[DFT (r2SCAN)] H interstitial near the nitrided SiO2/4H-SiC interface on the polar faces, 1.5 Å into the amorphous SiO2 from interface 1, the Si face, (0001), of 4H-SiC against nitrided SiO2, bonded to 1 C at charge +2, bonded to 1 C at charge -1 (remark: one site in one model; one charge is only metastable; includes a wider rearrangement of the stack; not converged with the cell's size; the same calculation in HSE06 missed its lab check): +2/+1 CTL referenced to the 4H-SiC VBM = -0.72 eV